Formula & Space group & System & Functional & Density of states within about 0.2 eV of the Fermi level [states/eV per atom] & Energy relative to the unstrained cell [meV/atom] & Uniaxial stress, positive in tension [GPa] \\
\hline
Cu₄Si & I4/m, tetragonal & -1% strain applied along the [110] axis & r2SCAN+D3(BJ)-ATM & 0.247 & 0.497 & -1.321 \\